Simulation summary

A loss peak (mostly the O-H stretch of OH bonded to Hf and two Zr) in the infrared difference spectrum (after less before, reacting groups only, field normal to the surface, 20 cm-1 line width) of the step O-HfCl3* + H2O → O-HfCl2(OH)* + HCl (earlier: HfCl4 binds at O-H and loses Cl as HCl) on hydroxylated (-111) surface of monoclinic ZrO2 with 4.5 bridging OH groups per nm² (1.3 nm² per periodic cell) was studied in r2SCAN+rVV10 (remark: not checked against measurements; the product may have lower forms), where its infrared intensity lost (per cell, as that of one line of the same height) equals 6.1 km/mol.
A loss peak (mostly the rock of CH3 bonded to N) in the infrared difference spectrum (after less before, reacting groups only, field normal to the surface, 20 cm-1 line width) of the step NMe2* → MeN=CH2* + H* (earlier: NMe2 is adsorbed alone) on clean Mo(110) (1.1 nm² per periodic cell) was studied in r2SCAN+rVV10 (remark: not checked against measurements; the product may have lower forms), where its infrared intensity lost (per cell, as that of one line of the same height) equals 5.9 km/mol.